Crystal, Space group, System, Method, Remark, Result
polar Pca2₁ phase of HfO2 with 6.25 cat.% Si, -, "fully relaxed, single Hf30Si2O64 SQS", r2SCAN+rVV10, -, mass per unit volume 10.129 g/cm³; effective phonon frequency of the polar modes 292 cm-1
"solid Zr(C13H19)(C7H7) (C13H19 has SMILES C=C(C)[CH-]C1=CCC2CC1C2(C)C, C7H7 has SMILES C1=CC=C[CH-]C=C1)", -, "molecular solid, SG P212121, 4 f.u./primitive cell", rev-vdW-DF2, -, "volumetric mass density 1.447 g/cm³; smallest unit cell dimension 7.998 angstrom; median(a, b, c) 11.028 angstrom; lattice constant along the longest cell axis 18.612 angstrom"
Yb-substituted polar orthorhombic ZrO2 with Yb on 12.5% of cation sites and 3.12% of the O sites vacant to compensate it, -, "fully relaxed, single Zr28Yb4O62 SQS", r2SCAN+rVV10, -, mass per unit volume 6.402 g/cm³; effective phonon frequency of the polar modes 259 cm-1
wurtzite Al0.75Sc0.25N:Zr with 6.25% cation-site substitution and 2.08% of cation sites vacant for charge compensation, -, "(0001) film, in-plane biaxial strain +1%, a single quasi-random Al32Sc12Zr3N48 configuration", r2SCAN+rVV10, -, mass per unit volume 3.517 g/cm³; effective polar phonon wavenumber perpendicular to c 596 cm-1; effective polar phonon frequency along c 436 cm-1
C/O co-substituted wurtzite-type AlN with anion fractions x_C = 2.08% and x_O = 2.08%, -, "variable-cell relaxation to zero stress, Al48CN46O supercell", r2SCAN+rVV10, -, mass per unit volume 3.268 g/cm³; effective polar phonon wavenumber perpendicular to c 680 cm-1; effective polar phonon frequency along c 594 cm-1
"wz-GaN:Zn,Ta with 8.33% Zn and 4.17% Ta as percentages of all cation sites", -, "fully relaxed, single Ga42Zn4Ta2N48 SQS", r2SCAN+rVV10, -, mass per unit volume 6.369 g/cm³; effective polar phonon wavenumber perpendicular to c 539 cm-1; effective polar phonon frequency along c 516 cm-1
cubic Cr3Si (trichromium silicide), "Pm-3n, #223", "randomly distributed Si vacancies, 25% of Si sites, equivalent to 6.2 per 100 total lattice sites", PBEsol, -, mass per unit volume 6.85 g/cm³; volumetric strain with respect to the ideal crystal with an equal number of sites (error bar of at least 0.5 percentage points) -3.1 %
"monoclinic ZrO2, space group P21/c, doped with gadolinium (12.5% of cation sites) and containing 3.12% compensating oxygen vacancies", -, "fully relaxed, single Zr28Gd4O62 SQS", r2SCAN+rVV10, -, mass per unit volume 6.041 g/cm³; effective phonon frequency of the polar modes 334 cm-1
"aluminum and gadolinium co-doped monoclinic HfO2 (P21/c) on 3.12% and 3.12% of cation sites respectively, with 1.56% of O sites vacant for charge compensation", -, "fully relaxed, single Hf30AlGdO63 SQS", r2SCAN+rVV10, -, mass per unit volume 9.921 g/cm³; effective phonon frequency of the polar modes 340 cm-1
"P42/nmc-phase ZrO2 whose cation sites are 6.25% Dy and whose O sites are 1.56% vacant, the vacancies compensating the dopant", -, "fully relaxed, single Zr30Dy2O63 SQS", r2SCAN+rVV10, -, mass per unit volume 6.260 g/cm³; effective phonon frequency of the polar modes 226 cm-1
solid C9H21O3Sb (SMILES CC(C)[O][Sb]([O]C(C)C)[O]C(C)C), -, "molecular crystal, space group Pbca, Z = 8", rev-vdW-DF2, -, "volumetric mass density 1.569 g/cm³; smallest unit cell dimension 8.917 angstrom; median(a, b, c) 15.253 angstrom; lattice constant along the longest cell axis 18.607 angstrom"
amorphous Ta40W35Si25, -, without spin, RPBE on rescaled r2SCAN cells, not checked against measurements; a learned potential made the glass, specific mass 14.27 g/cm³
polar orthorhombic (space group No. 29) Hf0.5Zr0.5O2 with Si on 3.12% of cation sites and uncompensated V_O on 3.12% of the O sublattice, -, "fully relaxed, single Zr16Hf15SiO62 SQS", r2SCAN+rVV10, -, mass per unit volume 8.014 g/cm³; effective phonon frequency of the polar modes 309 cm-1
"monoclinic HfO2 (P21/c) containing W substituents at 12.5% of cation sites, with charge neutrality kept by cation vacancies at 6.25% of cation sites", -, "fully relaxed, single Hf26W4O64 SQS", r2SCAN+rVV10, -, mass per unit volume 9.775 g/cm³; effective phonon frequency of the polar modes 341 cm-1
oxygen-doped wurtzite Ga0.75Sc0.25N (6.25% of the anion sites) with 2.08% compensating cation vacancies, -, "fully relaxed, single Ga35Sc12N45O3 SQS", r2SCAN+rVV10, -, mass per unit volume 5.274 g/cm³; effective polar phonon wavenumber perpendicular to c 542 cm-1; effective polar phonon frequency along c 459 cm-1
tetragonal (P42/nmc) Hf0.5Zr0.5O2 co-doped with 3.12 at.% Ga and 3.12 at.% Ta (cation basis), -, "fully relaxed, single Hf15Zr15GaTaO64 SQS", r2SCAN+rVV10, -, mass per unit volume 8.304 g/cm³; effective phonon frequency of the polar modes 181 cm-1